Simulation summary

crystal	space group	case	method	remark	result
Ag9Cu	P4/m	-	MACE-MPA-0 (machine-learned potential)	-	Voigt–Reuss–Hill shear modulus 26.06 GPa; aggregate Young's modulus Y (VRH) 70.96 GPa; single-crystal elastic constant C11 112.7 GPa; single-crystal elastic constant C12 65.96 GPa; single-crystal elastic constant C13 76.96 GPa; single-crystal elastic constant C33 101.9 GPa
Y3Sb2S(10-10)	P-3m1	7.2 Å slab	GGA-PBEsol	-	surface energy per unit area 1.37 J/m^2
InGeI3(110)	Cmcm	8.3 Å slab	HSE	-	mean distance to the closest neighbouring atom 2.898 Å; geometric slab thickness excluding atomic radii 7.182 Å; minimum interatomic distance 2.718 Å
Ti3MnPd4(110)	P4/mmm	4.4 Å slab	r²SCAN	doubtful	magnetic moment per atom 0.02 μB/atom
Cu2CrSe4	I-42m	-	r²SCAN+rVV10	-	cell length a 5.380 Å; lattice parameter c 10.55 Å; calculated density 5.386 g/cm3; mean distance to the closest neighbouring atom 2.290 Å; avg. interlayer spacing 5.273 Å
BaCe2ZnS5	I4/mcm	neutral Ba monovacancy, 36-site supercell, all Δμ = 0 relative to the elemental phases	GGA-PBEsol	-	defect formation enthalpy ΔHf 4.29 eV
In5NP2Sb2(11-20)	R3m	8.4 Å slab	HSEsol	-	calculated electronic band gap 0.93 eV
Ca3Hf2TaN6(100)	C2/m	6.9 Å slab	HSE	-	density of electronic states g(E) within roughly 0.2 eV on either side of the Fermi level 0.198 states/eV per atom